Simulation summary

When an O atom (neighbours Ga at 1.83 Å (which has 4 O), Zn at 1.94 Å (4 O), In at 2.14 Å (5 O); H at 2.25 Å; 2.25 Å from the defect) at interstitial H (charge 0; as H on metal; nearest metals Zn at 1.7 Å, Ga at 2.1 Å, Zn at 2.8 Å, Ga at 3.2 Å and In at 3.4 Å) in amorphous InGaZnO4 (cooled at 3 K/ps) is calculated with LAK on r2SCAN geometries (remark: a learned potential made the glass; this form is never the stable one in HSE06), the net s spin on the atom (in its PAW sphere) is 0.009 electrons and the net p spin on the atom (in its PAW sphere) is 0.127 electrons.